DFT results

1. Cu Σ5(310) with Mo: VASP (PBEsol) γGB 0.359 J m⁻², ΔE_seg -0.846 eV per solute, strengthening/embrittling energy (positive if embrittling) -0.687 eV per solute, E_seg (weakest-bound solute) -0.846 eV
2. H|Ge5|F at +1% strain with 6×10¹² holes per cm²: r²SCAN Stark-induced change in the band gap -112 meV
3. rhodium phosphide Rh2P in Fm-3m, (331)-oriented surface: r2SCAN+rVV10 vacuum work function 4.75 eV
4. intermetallic LuAcAg2 in Fm-3m, (331)-oriented surface: r²SCAN E_surf 0.92 J m⁻²
5. Cu(111), 250 °C, 100 Pa: VASP (RPBE) (remark: counted from water less hydrogen) ΔE_O 1.02 eV
6. B2O6Pb3 in C2/m: r²SCAN CBM effective mass 0.62 m0
7. Li-doped CdTe (10^16.75 cm⁻³) grown at 1000 °C with an anion share of 0.8: HSE (33% exchange) with PBEsol spin-orbit shift acceptor ionization energy 0.0498 eV
8. intermetallic LiScMg2 in Fm-3m: r²SCAN D_calc 1.89 g/cm3, decomposition energy (negative if stable) 106 meV per atom, cohesive energy 2.20 eV per atom, density of states at the Fermi level 0.72 per eV per atom
9. barium scandium silicide BaScSi in P4/nmm: r2SCAN+rVV10 D_calc 4.03 g/cm3, decomposition energy (negative if stable) 47 meV per atom, cohesive energy 4.33 eV per atom, density of states at the Fermi level 0.44 per eV per atom
10. Cl2Cu2ITl in P21/m: HSE calculated E_gap 3.31 eV
11. cadmium hafnium oxide CdHfO3 in R-3: r²SCAN hydrogenic donor binding energy 33.30 meV, effective Bohr radius of a hydrogenic donor 14.0 Å, total (electronic + ionic) dielectric constant ε0 for screening of a point charge 15.2
12. intermetallic LaBi2 in I4/mmm, (100)-oriented surface: r2SCAN+rVV10 vacuum work function 3.53 eV
13. GaN: the GaN(10−10) surface with 2 O and 1 H added, and 1 N removed, structure d42036: our DFT code (PBEsol) ΔE vs. initial structure -0.34 eV
14. Au deposited on strained Pd(100) (ε = +2%) at 330 K with a flux of 0.03 ML/s: VASP (PBE) energy barrier for adatom migration on a terrace 0.644 eV, migration barrier over a descending step 0.518 eV, log₁₀(N_isl/cm⁻²) 12.73, exposed seed area fraction after 1 ML of deposition 3.32 %, fraction of atoms exchanged into the seed layer 0.2 %
15. NaSbCl2F4 in P-1: r2SCAN+rVV10 D_calc 3.04 g/cm3, cohesive energy 3.50 eV per atom
16. cesium zinc oxide Cs2Zn5O6 in P-4m2, (111)-oriented surface: r2SCAN+rVV10 E_surf 0.66 J m⁻²
17. intermetallic Zr3Ni in Cmcm, non-spin-polarized: r²SCAN E_f -0.15 eV per atom
18. wurtzite MgTe: r²SCAN E_f -1.06 eV per atom; vs measured: formation enthalpy -209.3 kJ/mol (wurtzite, 298 K)
19. ZnTe, doped with 10^17 cm⁻³ P, grown at 700 °C with anion share 0.5: VASP (PBEsol) (remark: an upper limit) log₁₀ of the concentration of compensating charges in cm⁻³ 12
20. GeRh2Sb in P21/c, (100)-oriented surface: RPBE RPBE ΔE_ads(*H) -0.07 eV, *CH3 adsorption energy ΔE from RPBE 0.89 eV, RPBE ΔΔE_ads (H − CH3) -0.96 eV
21. BN: monolayer hexagonal BN with 2 B removed, structure 29ea4f: our DFT code (PBEsol) ΔE vs. initial structure 2.16 eV
22. Sr3Y2Pd5 in P4/mmm: DFT-LDA calculated E_gap 0.00 eV
23. sudburyite (PdSb) in P63/mmc, (10-10)-oriented surface: r2SCAN+rVV10 E_surf 0.98 J m⁻²
24. As3Pd4Se5 in R3: r²SCAN magnetic moment per atom 0.00 μB per atom
25. rhenium silicide Re5Si3 in I4/mcm, (110)-oriented surface: r²SCAN E_surf 2.08 J m⁻²
26. Pd3Y (L12) at Y richness 0.36: our DFT code (PBE, five facets) area fraction of {100} facets 20.7 %, workfunction spread 329 meV, averaged surface stress 0.896 N/m
27. CN2O4Pr2Si in P-1: r²SCAN (remark: 4f levels left out) calculated smallest direct gap 4.30 eV
28. CF2Y2 in P-3m1: HSE calculated smallest direct gap 2.16 eV, D_calc 5.14 g/cm3, decomposition energy (negative if stable) -97 meV per atom
29. HfCo2SiC in Cmcm: r²SCAN E_f -0.50 eV per atom
30. Br|Ge4Si2|Br with 20×10¹² electrons per cm²: r²SCAN Stark-induced change in the band gap 215 meV, capacitive effective thickness 1.69 nm
31. SnSiO4 in Cmcm: HSE calculated E_gap 3.72 eV
32. Ru: the Ru(0001) surface with 2 O and 1 H added, structure 2858a2: r²SCAN ΔE vs. initial structure -0.46 eV